Computed values

Compound, Method, Elastic constant C33 [GPa], Elastic constant C44 [GPa], Elastic constant C66 [GPa], expt.
NASICON-type RbTi₂P₃O₁₂, r2SCAN+D3, 244, 87.1, 52.3, -
cubic trivanadium silicide, r2SCAN+D4, 343, 81.4, 81.4, "C44 = 80.99 GPa (A15, single crystal, 298 K)"